## YAsO$_{3}$ (R3m, No. 160)
MACE-MPA-0 (machine-learned potential) results
Debye characteristic temperature from elastic data: 301.1 K

## YScIrNi (F-43m, No. 216)
PBEsol results
bulk modulus K: 131 GPa

## ZrZnInAl (Pmmm, No. 47)
optB88-vdW results
volume: 18.7 A^3/atom

## L12 AuCu$_{3}$ (Pm-3m, No. 221)
r2SCAN results
remark: without LO-TO splitting
ω$_{max}$(Γ): 216 cm^-1